VCo7 [P-6m2] by r²SCAN → bare conduction-electron plasma energy E_p 4.47 eV, minimum unscreened plasma energy over polarizations 3.92 eV, lowest bulk plasmon energy 10.98 eV, −ε_1/ε_2 at 633 nm 0.09, percentage of solar radiation absorbed by an opaque slab 33 %, light transmittance τ_v of a 10 nm layer 10 %
Mg₃Pd₃Au₂ [Pmmm] by r²SCAN → bare conduction-electron plasma energy E_p 5.56 eV, minimum unscreened plasma energy over polarizations 4.98 eV, −ε_1/ε_2 at 633 nm 0.73, percentage of solar radiation absorbed by an opaque slab 32 %, light transmittance τ_v of a 10 nm layer 29 %, width of the hyperbolic frequency range 0.00 eV